| compound | system | theory | remark | core-level Zn 2p3/2 binding-energy shift (relative to the substrate's own line) [eV] | initial-state part of the Zn 2p3/2 shift (relative to the substrate's own line) [eV] | final-state (screening) part of the Zn 2p3/2 shift (relative to the substrate's own line) [eV] |
|---|---|---|---|---|---|---|
| fluorinated wurtzite ZnO(10-10), with 11.9 F per nm² | surface Zn atom (bonded to 2 F and 2 O, and to Br of the adsorbate; 2.6 Å below the adsorbate-free surface's top heavy atom) beside reacted HBr (split into Br (on Zn) and H (on O)), coverage 0.75 per nm² | r²SCAN ΔSCF on r²SCAN+rVV10 geometries | its lab check passed, but had no case like this; the surface is metastable, as it has a lower form; other products may be lower | 0.63 | 0.17 | 0.46 |